An O atom (bonded to 1 In and 2 Ga at 1.83 to 2.20 Å) in low-density non-crystalline InGaZnO4 (mass density 5.24 g/cm³) (defect-free, melt-quenched sample 3) was studied in LAK on r²SCAN geometries (remark: such values missed their lab check; a learned potential made the glass), where its ¹⁷O C_Q equals 6.00 MHz.

Within LAK on r²SCAN geometries, an O atom (bonded to 1 In and 3 Zn; 3.87 Å from the defect) at an O vacancy holding one H (charge +1; as H on metal; the missing O was bonded to 1 In, 1 Ga and 1 Zn; nearest metals Ga at 1.8 Å, In at 2.1 Å, Zn at 2.4 Å, In at 3.2 Å and Zn at 3.3 Å) in amorphous In-Ga-Zn-O (In:Ga:Zn = 4:2:3) (remark: such values missed their lab check; a learned potential made the glass; the sign means little, as η is near 1) is found to have a ¹⁷O C_Q of 1.64 MHz.

An O atom (bonded to 2 In, 1 Ga and 1 Zn at 1.99 to 2.29 Å) in amorphous In-Ga-Zn-O (In:Ga:Zn = 2:1:1) (defect-free, melt-quenched sample 2) was studied in r²SCAN (remark: such values missed their lab check; a learned potential made the glass), where its ¹⁷O C_Q equals 2.58 MHz and its η_Q equals 0.37.

Within LAK on r²SCAN geometries, an O atom (bonded to 1 In and 2 Ga; 2.67 Å from the defect) at an O vacancy holding two H (charge +2; as one H on metal and a hydroxyl; the missing O was bonded to 1 In and 2 Ga; nearest metals Ga at 1.8 Å, Ga at 1.9 Å, In at 2.4 Å, Ga at 3.4 Å and In at 3.8 Å) in amorphous In-Ga oxide (In:Ga = 1:1) (remark: such values missed their lab check; a learned potential made the glass) is found to have a ¹⁷O C_Q of 5.59 MHz.